Simulation summary

| Crystal | Space group | System | Theory | Remark | Result |
|---|---|---|---|---|---|
| monoclinic HfO2 | P21/c | Mo on the Hf site (MoHf), net spin 1 μB at charge +1 and 2 μB at charge 0 | DFT-HSE06 | - | ΔQ (+1/0) 1.86 amu^½ Å; max. atomic displacement, +1/0 0.11 Å |
| beta-Si3N4 | - | As on the Si site (AsSi), net spin 1 μB at charge -4 and 0 μB at charge -5 | DD-r2SCAN | it has rearranged away from the named sites; one charge is never the lowest (negative U); an unsure charge correction | ΔQ (-4/-5) 2.55 amu^½ Å; max. atomic displacement, -4/-5 0.22 Å |